At the AM05 level, the (110) surface of Ti4Ta2C5 in C2/m (13.3 Å film) shows a WF of 2.4 eV.
At the rMS-RPBEl level, the (11-20) surface of CaLa2P in R-3m (8.0 Å film) shows a WF of 2.6 eV.
At the HSE06 level, the (11-20) facet of Ag<sub>3</sub>Cu in P-6m2, no. 187 (5.6 Å thick film) shows a WF of 4.1 eV.
According to HSE06, the (110) facet of Ag<sub>7</sub>In<sub>3</sub> in C2/m, no. 12 (8.1 Å thick film) has a WF of 4.2 eV.
According to HSE06, the (11-20) facet of Mo<sub>2</sub>C in R-3m, no. 166 (8.9 Å thick film) has a WF of 4.0 eV. As measured, Mo2C (phase not stated) has a work function of 4.74 eV.
At the r2SCAN level, the (11-20) facet of TiAuAl in P-6m2, no. 187 (8.7 Å thick film) shows a WF of 4.6 eV.
At the r2SCAN+rVV10 level, the (110) facet of MnRuIrGe in F-43m, no. 216 (4.2 Å thick film) (remark: doubtful) shows a WF of 4.5 eV.
At the rMS-RPBEl level, the (10-10) facet of Mg<sub>5</sub>Bi in P-62m, no. 189 (14.4 Å thick film) shows a WF of 3.4 eV.
At the MS1 level, the (110) surface of Ge2SnTe4 in C2/m (11.6 Å film) shows a WF of 4.8 eV.
According to r2SCAN, the (110) facet of Co<sub>2</sub>NiCu<sub>2</sub> in I4mm, no. 107 (6.9 Å thick film) has a WF of 4.5 eV.
According to r2SCAN+SOC, the (110) facet of PtAg<sub>2</sub>Cu<sub>3</sub> in Pmmm, no. 47 (4.4 Å thick film) (remark: doubtful) has a WF of 4.9 eV.
According to r2SCAN, the (001) facet of V<sub>2</sub>Rh<sub>3</sub> in Immm, no. 71 (6.9 Å thick film) has a WF of 4.1 eV.
According to AM05, the (010) facet of Zr<sub>2</sub>VCN<sub>2</sub> in Imm2, no. 44 (6.7 Å thick film) has a WF of 2.8 eV.
According to PBEsol, the (110) facet of Y<sub>5</sub>AuCu<sub>4</sub> in P4/mmm, no. 123 (9.8 Å thick film) has a WF of 3.3 eV.
At the r2SCAN level, the (110) facet of Hf<sub>2</sub>MnRh in Fm-3m, no. 225 (9.0 Å thick film) (remark: doubtful) shows a WF of 4.2 eV.
At the AM05 level, the (100) surface of La2Sc2BiSb in I4mm (9.0 Å film) shows a WF of 2.7 eV.
At the r2SCAN level, the (101) facet of Nb<sub>5</sub>Ir<sub>4</sub>Rh in P4/mmm, no. 123 (11.2 Å thick film) shows a WF of 4.2 eV.
At the optB86b-vdW level, a free-standing 2D crystal of Ta<sub>3</sub>Mo<sub>3</sub>S<sub>5</sub>NSe<sub>6</sub> (long dopant–dopant distance) (remark: doubtful) shows a WF of 6.0 eV.
According to optPBE-vdW, the (010) facet of RhPtGe<sub>2</sub> in Pmn2<sub>1</sub>, no. 31 (11.1 Å thick film) has a WF of 4.9 eV.
At the r2SCAN level, the (010) facet of SrAuIn in Pnma, no. 62 (4.7 Å thick film) shows a WF of 2.9 eV.
According to HSE06, the (101) facet of ScTiAg<sub>4</sub> in P4/mmm, no. 123 (12.8 Å thick film) has a WF of 4.2 eV.
According to HISS, the (11-20) surface of Pt2NiAg in R-3m (8.2 Å film) has a WF of 4.4 eV.
At the LDA level, the (10-10) facet of Hf<sub>3</sub>Ir<sub>2</sub>CuAl<sub>3</sub> in P-62m, no. 189 (6.2 Å thick film) shows a WF of 4.0 eV.
According to r2SCAN, the (100) surface of La3Ni2N3P2 in I4/mmm (7.5 Å film) has a WF of 2.8 eV.
According to HSE06, a neutral silicon-site vacancy in a sheet of Ti<sub>2</sub>SiAsTe<sub>2</sub> (24 atoms/cell) has a WF of 4.6 eV.
According to PBEsol, the (110) facet of BaZn<sub>2</sub> in Imma, no. 74 (10.5 Å thick film) has a WF of 2.8 eV.
At the MS0 level, the (100) facet of AuAsTe in C2/m, no. 12 (5.9 Å thick film) shows a WF of 4.4 eV.
According to r2SCAN, the (100) facet of Co<sub>2</sub>Pt<sub>5</sub>Ni<sub>3</sub> in C2/m, no. 12 (8.1 Å thick film) has a WF of 4.6 eV.
At the r2SCAN level, the (11-20) facet of Sc<sub>2</sub>BiSe in R3m, no. 160 (3.9 Å thick film) shows a WF of 4.0 eV.
At the r2SCAN level, the (100) facet of GdCu<sub>2</sub>Ge<sub>2</sub> in I4/mmm, no. 139 (6.0 Å thick film) shows a WF of 4.3 eV.
At the HSE06 level, the (0001) surface of VW8Mo4 in R-3m (11.7 Å film) shows a WF of 4.1 eV.
At the r2SCAN level, the (10-11) facet of Pd<sub>3</sub>Zn<sub>2</sub>Al<sub>2</sub> in R-3m, no. 166 (10.8 Å thick film) shows a WF of 4.0 eV.